DFT results

Formula  Case  Functional  Internuclear distance R(Cl-Cl) of the bond that undergoes scission [angstrom]  MBO(Cl–Cl), bond broken by the reaction  r(Ru–Cl) for the shorter of the bonds formed in the reaction [angstrom]  Mayer BO of the shorter Ru-Cl bond created by the reaction  Ru–Cl distance for the longer bond formed in the reaction [angstrom]  Ruthenium–chlorine Mayer bond order for the longer bond formed during the reaction
reactant complex of the gas-phase oxidative addition Ru(CH3)Cp(CO) + Cl2 → Ru(CH3)CpCl2(CO)  singlet  ωB97X-D3(BJ)  2.08  0.86  2.26  0.73  3.67  0.15